DFT results

TaMo3As4 in P-6m2 was studied in PET-MAD-S 1.6 (machine-learned potential), where its formation enthalpy equals -0.35 eV per atom.
Within GGA-PBE, VMoNiGa2 in Cmce is found to have a formation enthalpy of -0.02 eV per atom.
Within rVV10, MoNBr in P-6m2 is found to have a formation enthalpy of 0.11 eV per atom.
Within rev-vdW-DF2, ordered In2Se0.5S0.5 in P3m1 is found to have a formation enthalpy of -0.35 eV per atom.
Cd2LiGe in F-43m was studied in GGA-PBE, where its formation enthalpy equals -0.05 eV per atom.
Gd2Pt6Al3 in R-3c was studied in PBE+U, where its formation enthalpy equals -1.03 eV per atom.
BaPb in Cmcm was studied in rSCAN (remark: doubtful: it includes the strain energy of another functional's geometry), where its formation enthalpy equals -0.77 eV per atom. In the lab, it shows a formation enthalpy of -36 kcal/mol (298 K).
ScNbSe4 in P-6m2 was studied in PBE+D3(BJ), where its formation enthalpy equals -0.93 eV per atom.
Within PBE+D3(BJ), Na2SrSnO4 in P-6m2 (remark: doubtful: it includes the strain energy of another functional's geometry) is found to have a formation enthalpy of -1.85 eV per atom.
rock salt titanium(III) nitride in Fm-3m was studied in r2SCAN+rVV10, where its formation enthalpy equals -2.04 eV per atom. As measured, TiN (Fm-3m) has a formation enthalpy of -338 kJ/mol (fcc).
Within AM05, β-trimagnesium diarsenide is found to have a formation enthalpy of -0.57 eV per atom. As measured, Mg3As2 (phase not stated) has a formation enthalpy of -440 kJ/mol, or -0.91 eV/atom (298 K, Knudsen effusion mass spectrometry).
Within SevenNet-l3i5+D3(BJ) (machine-learned potential), AlGaMgO4 in R3m is found to have a formation enthalpy of -2.45 eV per atom.